Task: estimate the r²SCAN result for monoclinic Ta2NbMo8 [C2/m].
Answer: bulk modulus B 252 GPa

Q: What does r²SCAN give for hexagonal TbPtP [P-6m2]?
A: The bulk modulus B is 139 GPa.

Q: What does r2SCAN+rVV10 give for monoclinic AuNb2S6 [C2/m]?
A: The bulk modulus B is 47 GPa.

Q: What does r²SCAN give for tetragonal Mg4GaSn5 [P4/mmm]?
A: The bulk modulus B is 50 GPa.

Task: estimate the r2SCAN+rVV10 result for monoclinic indium sesquitelluride (In2Te3) [Cc].
Answer: bulk modulus B 24 GPa

Q: What does r²SCAN give for Ir2CuZn5 [I4/mmm]?
A: The bulk modulus B is 176 GPa.

Q: What does r²SCAN give for cubic ZrNi4Rh [F-43m]?
A: The bulk modulus B is 209 GPa.

Task: estimate the r2SCAN+U result for triclinic MgCo5(P2O7)4 [P-1].
Answer: bulk modulus B 46 GPa

Q: What does r²SCAN give for tetragonal V2IrSi2 [P4/mbm]?
A: The bulk modulus B is 183 GPa.

Q: What does r²SCAN give for cubic LaMgCuGa [F-43m]?
A: The bulk modulus B is 62 GPa.

Q: What does r²SCAN give for tetragonal ZrZn7 [P4/mmm]?
A: The bulk modulus B is 100 GPa.

Q: What does r2SCAN+U give for Fe2GaO2(BO3) [Pbam]?
A: The bulk modulus B is 177 GPa.